With r2SCAN, we obtain for Cu2ZnHfS4 in I-4 a formation energy of -0.96 eV atom⁻¹.
Calculations on orthorhombic B4 Mn1 V2 in Immm, #71 with r²SCAN+rVV10 (remark: doubtful) yield a formation energy of -0.65 eV atom⁻¹.
Calculations on monoclinic Ba5 Mg1 in C2/m, #12 with PET-OMat-S (machine-learned potential) yield a formation energy of 0.01 eV atom⁻¹.
Calculations on La2AgAuIn4 in Amm2 with PBEsol yield a formation energy of -0.54 eV atom⁻¹.
With HSE06, we obtain for orthorhombic Cd2 Ni3 Pt3 in Pmmm, #47 a formation energy of -0.29 eV atom⁻¹.
With rev-vdW-DF2, we obtain for Sn3Hg3Se2Te4 in Cm a formation energy of -0.20 eV atom⁻¹.
With PBEsol, we obtain for hexagonal Ga2 Lu3 Mg3 Ni1 in P-62m, #189 a formation energy of -0.41 eV atom⁻¹.
With MACE-MPA-0 (machine-learned potential), we obtain for rhombohedral C4 Nb2 Ta1 W1 in R3m, #160 (R3m-ordered, unlike-pair fraction 10%) a formation energy of -0.37 eV atom⁻¹.